First-principles data

crystal; symmetry; functional; result
tetragonal copper beryllium tin telluride (Cu₂BeSnTe₄); I4̄; HSE06+D3; "calculated minimum direct band gap 1.20 eV; calculated energy gap including spin-orbit interaction 0.67 eV; density 6.17 g cm⁻³; energy relative to competing phases -1 meV atom⁻¹"
monoclinic intermetallic Mn₂Pd₃; C2/m; r²SCAN; "density 9.58 g cm⁻³; energy relative to competing phases 138 meV atom⁻¹; cohesive energy of the solid 4.11 eV atom⁻¹; total density of states (TDOS) at E_F 0.36 per eV per atom"